ωB97X-D3(BJ) run on the product complex of the gas-phase ligand exchange Pt(CH2CHCH2)2 + GeH4 → PtH(CH2CHCH2) + GeH3CH2CHCH2, singlet finished: Ge-C distance (bond that the reaction forms) = 1.96 Å, Ge-C Mayer bond order (bond that the reaction forms) = 1.01